Formula & Case & Functional & Remark & ΔBE(C 1s) relative to C bound to 3 H and N in CpZr(NMe2)3 vapor [eV] & Initial-state part of the C 1s shift (relative to C bonded to 3 H and N in gaseous ZrCp(NMe2)3) [eV] & Screening part of the C 1s XPS binding-energy shift relative to C bonded to 3 H and one N in gas-phase CpZr(NMe2)3 [eV] \\
\hline
α-cristobalite SiO2 (101) with silanol number α_OH = 4.9 nm⁻² (single silanols) & C atom (in C9H17N2O3Zr; bonded to 3 H and N; one of 3 alike) of the adsorbed product of the step O-Zr(C5H5)(NMe2)2* + O3 → O-Zr(C5H5)(NMe2)(NMeCH2-OOOH)* (earlier: ZrCp(NMe2)3 binds at O-H and loses NMe2 as HNMe2), coverage 0.61 per nm² & r2SCAN ΔSCF on r2SCAN+rVV10 geometries & not checked against measurements; the product may have lower forms & 0.45 & 0.95 & -0.50 \\